When an O atom (bonded to 2 In and 2 Zn at 1.99 to 2.22 Å) in amorphous InGaZnO4 (defect-free, melt-quenched sample 4) is calculated with HSE06 on r2SCAN geometries (remark: such values missed their lab check; a learned potential made the glass), the quadrupole coupling C_Q of ¹⁷O is 1.98 MHz.
We ran HSE06 on r2SCAN geometries on an O atom (bonded to 4 In; 3.04 Å from the defect) at an O vacancy (charge +2; the missing O was bonded to 3 In and 2 Zn; nearest metals In at 2.0 Å, In at 2.4 Å, Zn at 2.5 Å, Zn at 2.7 Å and In at 2.7 Å) in amorphous InZnO_x (In/Zn = 1/1) (remark: such values missed their lab check; a learned potential made the glass) and found that its quadrupole coupling C_Q of ¹⁷O is 1.90 MHz.
When an O atom (bonded to 1 Ga and 2 Zn; 2.64 Å from the defect) at interstitial H (charge +1; as a hydroxyl; nearest metals Zn at 2.4 Å, Zn at 2.6 Å, Zn at 2.9 Å, In at 2.9 Å and In at 3.4 Å) in amorphous oxide with a metal composition of In:Ga:Zn = 1:1:2 is calculated with LAK on r2SCAN geometries (remark: such values missed their lab check; a learned potential made the glass), the quadrupole coupling C_Q of ¹⁷O is 3.18 MHz.
When an O atom (bonded to 1 In and 2 Ga; 2.68 Å from the defect) at interstitial H (charge -1; as a hydroxyl; nearest metals Zn at 2.4 Å, In at 2.7 Å, In at 2.8 Å, Ga at 2.9 Å and In at 3.1 Å) in amorphous oxide with a metal composition of In:Ga:Zn = 2:2:1 is calculated with LAK on r2SCAN geometries (remark: such values missed their lab check; a learned potential made the glass; metals trap two of the electrons, and in HSE06 such forms are almost never as stable as charge +1), the quadrupole coupling C_Q of ¹⁷O is -4.46 MHz.
When an O atom (bonded to 2 In and 2 Ga at 1.89 to 2.26 Å) in amorphous InGaO_x (In/Ga = 1/1) (defect-free, melt-quenched sample 4) is calculated with HSE06 on r2SCAN geometries (remark: such values missed their lab check; a learned potential made the glass), the quadrupole coupling C_Q of ¹⁷O is 2.14 MHz.
We ran LAK on r2SCAN geometries on an O atom (neighbours Zn at 1.93 Å (which has 4 O), In at 2.07 Å (5 O), In at 2.16 Å (5 O); 2.56 Å from the defect) at interstitial H (charge -1; as H on metal; nearest metals In at 1.9 Å, Zn at 2.0 Å, In at 2.0 Å, Ga at 3.2 Å and In at 3.5 Å) in amorphous oxide with a metal composition of In:Ga:Zn = 4:1:1 (remark: such values missed their lab check; a learned potential made the glass; usually not the lowest form at this charge; the sign means little, as η is near 1) and found that its quadrupole coupling C_Q of ¹⁷O is 2.86 MHz and its field-gradient asymmetry η is 0.96.
We ran r2SCAN meta-GGA on an O atom (bonded to 3 In and 1 Zn at 2.01 to 2.21 Å) in amorphous oxide with a metal composition of In:Ga:Zn = 2:1:1 (defect-free, melt-quenched sample 7) (remark: such values missed their lab check; a learned potential made the glass) and found that its quadrupole coupling C_Q of ¹⁷O is -1.50 MHz and its field-gradient asymmetry η is 0.12.
When an O atom (bonded to 3 In and 1 Zn; 3.12 Å from the defect) at interstitial H (charge -1; as a hydroxyl; nearest metals In at 2.6 Å, In at 2.6 Å, Zn at 2.7 Å, Zn at 2.8 Å and Zn at 3.0 Å) in amorphous oxide with a metal composition of In:Ga:Zn = 2:1:2 is calculated with HSE06 on r2SCAN geometries (remark: such values missed their lab check; a learned potential made the glass; it may ionize in a larger cell; metals trap two of the electrons, and in HSE06 such forms are almost never as stable as charge +1; includes a lasting rearrangement of the glass), the quadrupole coupling C_Q of ¹⁷O is 3.42 MHz.
When an O atom (of a hydroxyl; neighbours Zn at 2.00 Å (which has 4 O), Zn at 2.07 Å (4 O), In at 2.22 Å (5 O); H at 0.983 Å; 0.98 Å from the defect) at an O vacancy holding two H (charge +2; as one H on metal and a hydroxyl; the missing O was bonded to 1 In and 3 Zn; nearest metals Zn at 1.9 Å, Zn at 2.2 Å, In at 2.3 Å, Zn at 2.8 Å and Zn at 3.1 Å) in amorphous In-Zn oxide (In:Zn = 1:5) is calculated with LAK on r2SCAN geometries (remark: such values missed their lab check; a learned potential made the glass), the quadrupole coupling C_Q of ¹⁷O is -5.02 MHz and the field-gradient asymmetry η is 0.39.
We ran r2SCAN meta-GGA on an O atom (bonded to 1 In, 1 Ga and 1 Zn at 1.82 to 2.25 Å) in amorphous oxide with a metal composition of In:Ga:Zn = 3:1:2 (defect-free, melt-quenched sample 4) (remark: such values missed their lab check; a learned potential made the glass) and found that its quadrupole coupling C_Q of ¹⁷O is 5.18 MHz and its field-gradient asymmetry η is 0.45.
We ran LAK on r2SCAN geometries on an O atom (of a hydroxyl; neighbours Zn at 1.95 Å (which has 4 O), In at 2.21 Å (6 O), In at 2.21 Å (5 O); H at 1.060 Å; 1.06 Å from the defect) at interstitial H (charge -1; as a hydroxyl; nearest metals Zn at 2.2 Å, In at 2.4 Å, Zn at 2.5 Å, In at 2.6 Å and Zn at 2.6 Å) in amorphous InZnO_x (In/Zn = 1/3) (remark: such values missed their lab check; a learned potential made the glass; it may ionize in a larger cell; metals trap two of the electrons, and in HSE06 such forms are almost never as stable as charge +1; includes a lasting rearrangement of the glass; the sign means little, as η is near 1) and found that its quadrupole coupling C_Q of ¹⁷O is -2.06 MHz and its field-gradient asymmetry η is 0.90.
When an O atom (bonded to 1 Ga and 3 Zn; 3.57 Å from the defect) at an O vacancy (charge +2; the missing O was bonded to 1 Ga and 3 Zn; nearest metals Zn at 1.8 Å, Zn at 2.3 Å, Zn at 2.3 Å, Ga at 2.3 Å and Ga at 3.2 Å) in amorphous oxide with a metal composition of In:Ga:Zn = 1:1:4 is calculated with HSE06 on r2SCAN geometries (remark: such values missed their lab check; a learned potential made the glass; includes a lasting rearrangement of the glass), the quadrupole coupling C_Q of ¹⁷O is 1.19 MHz.
When an O atom (bonded to 4 Zn; 3.59 Å from the defect) at an O vacancy (charge 0; the missing O was bonded to 1 Ga and 2 Zn; nearest metals Ga at 1.4 Å, Zn at 1.6 Å, Zn at 2.2 Å, Ga at 3.1 Å and Ga at 3.5 Å) in amorphous GaZnO_x (Ga/Zn = 1/1) is calculated with r2SCAN meta-GGA (remark: such values missed their lab check; a learned potential made the glass), the quadrupole coupling C_Q of ¹⁷O is -2.47 MHz and the field-gradient asymmetry η is 0.55.
When an O atom (bonded to 5 In; to 4 In without the defect; 2.83 Å from the defect) at an O vacancy (charge +2; the missing O was bonded to 4 In; nearest metals In at 2.1 Å, In at 2.2 Å, In at 2.3 Å, In at 2.7 Å and In at 3.5 Å) in amorphous In2O3 is calculated with LAK on r2SCAN geometries (remark: such values missed their lab check; a learned potential made the glass; the structure isn't a minimum in HSE06; includes a lasting rearrangement of the glass), the quadrupole coupling C_Q of ¹⁷O is -1.49 MHz.
When an O atom (bonded to 2 In and 1 Ga; 1.62 Å from the defect) at interstitial H (charge -1; as a hydroxyl; nearest metals In at 2.4 Å, In at 2.5 Å, In at 2.6 Å, Ga at 2.9 Å and In at 2.9 Å) in amorphous InGaO_x (In/Ga = 3/1) is calculated with HSE06 on r2SCAN geometries (remark: such values missed their lab check; a learned potential made the glass; it may ionize in a larger cell; metals trap two of the electrons, and in HSE06 such forms are almost never as stable as charge +1), the quadrupole coupling C_Q of ¹⁷O is 4.16 MHz.
When an O atom (bonded to 1 Ga and 3 Zn; 2.94 Å from the defect) at an O vacancy holding one H (charge -1; as H on metal; the missing O was bonded to 1 Ga and 2 Zn; nearest metals Ga at 1.5 Å, Zn at 1.7 Å, Zn at 1.8 Å, Zn at 2.7 Å and Ga at 3.3 Å) in amorphous oxide with a metal composition of In:Ga:Zn = 1:3:6 is calculated with LAK on r2SCAN geometries (remark: such values missed their lab check; a learned potential made the glass; metals trap two of the electrons, and in HSE06 such forms are almost never as stable as charge +1), the quadrupole coupling C_Q of ¹⁷O is -2.30 MHz.